Co2NiSi6 (P-3m1), P = 12 GPa; DFT (PBEsol); near-Fermi-level density of states (DOS, window half-width ≈ 0.2 eV) 0.206 states/eV per atom
Ba3B2As4 (P212121), +2% equibiaxial strain in (010), other strain components zero; SevenNet-l3i5+D3(BJ) (machine-learned potential); strain energy per atom 3.986 meV/atom; average in-plane stress (tensile positive) 0.998 GPa
rutile MgF2, +1% equibiaxial strain in (001), other strain components zero; PBE+D3(BJ); strain energy per atom 0.899 meV/atom; average in-plane stress (tensile positive) 2.119 GPa
Ga4PAs3 (Amm2), uniaxial strain ∥ [100]: +1.2%; DFT (PBE); effective mass of electrons 0.03 mₑ; vs experiment: GaP0.25As0.75 (alloy, F-43m): electron mass 0.15 m_e (5.7e+18 carriers per cm³, 300 K, n-type, reflectivity and Faraday rotation)
Ge3Si3N8 (R3); optB88-vdW; calculated bandgap energy 3.2 eV
Ba2ZrPbO6 (Fm-3m), (001) plane strained biaxially by -1%; r2SCAN+rVV10 (remark: doubtful); effective mass of electrons 0.37 mₑ
In2PAs (P-4m2), uniaxial strain ∥ [001]: +1.5%; GFN1-xTB (tight binding); strain energy per atom 0.763 meV/atom; applied uniaxial stress (σ > 0 for tension) 0.571 GPa
WTi2SnS8 (C2/m), uniaxial strain ∥ [001]: +2%; PET-MAD-S 1.6 (machine-learned potential); strain energy per atom 1.140 meV/atom; applied uniaxial stress (σ > 0 for tension) 0.877 GPa
ScGa3O6 (Cm); DFT-LDA; calculated Eg^dir 2.760 eV
TaNb3C4 (C2/m); PET-OMat-S (machine-learned potential); B0 292 GPa
InAl2N2As (Imm2); DFT (PBEsol); cell volume per atom 15 Å³ per atom
Nb3MoS8 (Cm), (100) plane strained biaxially by +1.2%; PBE+D3(BJ); near-Fermi-level density of states (DOS, window half-width ≈ 0.4 eV) 0.522 states/eV per atom; strain energy per atom 3.629 meV/atom; average in-plane stress (tensile positive) 2.889 GPa
In2Ga3Sb2As3 (Imm2); PET-OMAD-S (machine-learned potential); E_f -0.2 eV/atom
SnPbTi2O6 (P4mm); DFT (PBE); E_f -2.3 eV/atom
Ag6CTe (P-6m2); DFT (PBEsol); near-Fermi-level density of states (DOS, window half-width ≈ 0.2 eV) 0.270 states/eV per atom
InGa5P3As3 (Pm); MACE-MPA-0 (machine-learned potential); E_f -0.4 eV/atom